Calculated properties

Compound, System, Method, Remark, Result
the gas-phase reaction PH2(iBu) → PH2 + iBu, -, a collision-limit estimate on ωB97M(2)//PBE0-D3(BJ), not checked against measurements, log₁₀ of the upper-bound high-pressure-limit rate coefficient in s⁻¹ at 200 °C -13.9; log₁₀ of the upper-bound high-pressure-limit rate coefficient in s⁻¹ at 300 °C -8.1; log₁₀ of the upper-bound high-pressure-limit rate coefficient in s⁻¹ at 400 °C -4.1
*CH₂OH → *CHOH + *H over W(110), -, harmonic transition-state theory on r²SCAN+rVV10//rev-vdW-DF2, the same calculation in rev-vdW-DF2 missed its lab check on barriers, "log10 kf(200 °C) in s⁻¹ 8.3; log10 kf(300 °C) in s⁻¹ 9.1; log10 kf(400 °C) in s⁻¹ 9.7; log10(k_rev/s⁻¹) at 300 °C, per site at unit coverages 4.2"
"O/Ge(100), coverage 3.1 O nm⁻², adsorbed on the clean p(2×2) buckled-dimer reconstruction", "removal of one surface atom as Ge(g), surface unit cell of 1.28 nm²", rev-vdW-DF2//r²SCAN+rVV10, "not checked against measurements; a rebuilt layer, which a real surface needn't reach; an upper bound", "lowest removal energy found among the sites, with any ligands supplied by the surface 3.92 eV"
gaseous TiCl(NH2), name: amidochlorotitanium, r²SCAN-D4//ωB97X-D3(BJ), not checked against measurements, vertical ionization potential 7.33 eV; adiabatic ionization energy (AIE) 7.11 eV; EA_vert 0.60 eV; adiabatic EA 0.66 eV; vertical photodetachment energy of the anion 0.72 eV